Computed values

a free-standing (101) film of 8 cation layers cut from polar orthorhombic (Pca21) HfO2 (polar axis c, with 1 H2O taken up on each face per 36 Å² cell) was studied in r²SCAN+rVV10 (remark: not checked against measurements; it may have no barrier to the lower form; only metastable), where its average bond distance in metal layer 1 counting from the positively polarised surface equals 2.082 Å, its average bond distance in metal layer 2 counting from the positively polarised surface equals 2.110 Å, its average bond distance in metal layer 3 counting from the positively polarised surface equals 2.125 Å, its average bond distance in metal layer 4 counting from the positively polarised surface equals 2.117 Å, its average bond distance in metal layer 5 counting from the positively polarised surface equals 2.116 Å and its average bond distance in metal layer 6 counting from the positively polarised surface equals 2.121 Å. an isolated slab with 10 metal-atom layers built from bulk P42/nmc ZrO2 in the (112) orientation (indexed on a 3.6 × 3.6 × 5.2 Å cell, bare) was studied in r²SCAN+rVV10 (remark: not checked against measurements), where its average bond distance in metal layer 1 counting inward from the surface (mean of top and bottom) equals 2.090 Å, its average bond distance in metal layer 2 counting inward from the surface (mean of top and bottom) equals 2.116 Å, its average bond distance in metal layer 3 counting inward from the surface (mean of top and bottom) equals 2.165 Å, its average bond distance in metal layer 4 counting inward from the surface (mean of top and bottom) equals 2.143 Å and its average bond distance in metal layer 5 counting inward from the surface (mean of top and bottom) equals 2.160 Å. a freestanding rutile-type TiO2 (P42/mnm) nanosheet with (101) faces and a thickness of 6 cation layers (2×1 cell, with 1 × (O replaced by 2 F) on each face per 50 Å² cell) was studied in r²SCAN+rVV10 (remark: not checked against measurements), where its average bond distance in metal layer 1 counting inward from the surface (mean of top and bottom) equals 1.873 Å, its average bond distance in metal layer 2 counting inward from the surface (mean of top and bottom) equals 1.942 Å and its average bond distance in metal layer 3 counting inward from the surface (mean of top and bottom) equals 1.950 Å. Within r²SCAN+rVV10, a freestanding (011)-oriented monoclinic Hf0.5Zr0.5O2 (P21/c) thin film with a thickness of 8 cation layers (Hf and Zr in alternate planes, with 1 × (O replaced by NH) on each face per 38 Å² cell) (remark: not checked against measurements; sensitive to the arrangement of H) is found to have a mean cation–anion bond length in cation layer 1 (numbered from the higher-vacuum-level side) of 2.086 Å, a mean cation–anion bond length in cation layer 2 (numbered from the higher-vacuum-level side) of 2.126 Å, a mean cation–anion bond length in cation layer 3 (numbered from the higher-vacuum-level side) of 2.135 Å, a mean cation–anion bond length in cation layer 4 (numbered from the higher-vacuum-level side) of 2.137 Å, a mean cation–anion bond length in cation layer 5 (numbered from the higher-vacuum-level side) of 2.137 Å and a mean cation–anion bond length in cation layer 6 (numbered from the higher-vacuum-level side) of 2.134 Å. a free-standing α-PbO2-type (Pbcn) GeO2(001) slab with 2 cation layers (indexed on a 4.3 × 5.3 × 4.8 Å cell, bare) was studied in r²SCAN+rVV10 (remark: not checked against measurements; the film left that phase as it relaxed, and what it became depends on the search), where its average bond distance in metal layer 1 counting inward from the surface (mean of top and bottom) equals 1.754 Å. a free-standing (100) film of 4 cation layers cut from body-centred tetragonal (P42/mnm) GaN (indexed on a 5.5 × 5.5 × 3.2 Å cell, bare) was studied in r²SCAN+rVV10 (remark: not checked against measurements), where its average bond distance in metal layer 1 counting inward from the surface (mean of top and bottom) equals 1.895 Å and its average bond distance in metal layer 2 counting inward from the surface (mean of top and bottom) equals 1.940 Å. Within r²SCAN+rVV10, the 6-cation-layer free-standing (0001) slab of hexagonal wurtzite AlN (P63mc) (2×2 cell, with 4 × (F⁻ added on the positive face and H⁺ added on the negative face) per 33 Å² cell) (remark: not checked against measurements) is found to have an average bond distance in metal layer 1 counting from the positively polarised surface of 1.962 Å, an average bond distance in metal layer 2 counting from the positively polarised surface of 1.894 Å, an average bond distance in metal layer 3 counting from the positively polarised surface of 1.893 Å, an average bond distance in metal layer 4 counting from the positively polarised surface of 1.893 Å, an average bond distance in metal layer 5 counting from the positively polarised surface of 1.894 Å and an average bond distance in metal layer 6 counting from the positively polarised surface of 1.881 Å. Within r²SCAN+rVV10, a free-standing (001) film of 6 cation layers cut from θ (C2/m) Al2O3 (indexed on a 11.8 × 2.9 × 5.6 Å cell, 2×1 cell, with 1 NH3 taken up on each face per 34 Å² cell) (remark: not checked against measurements) is found to have an average bond distance in metal layer 1 counting inward from the surface (mean of top and bottom) of 1.862 Å, an average bond distance in metal layer 2 counting inward from the surface (mean of top and bottom) of 1.849 Å and an average bond distance in metal layer 3 counting inward from the surface (mean of top and bottom) of 1.850 Å.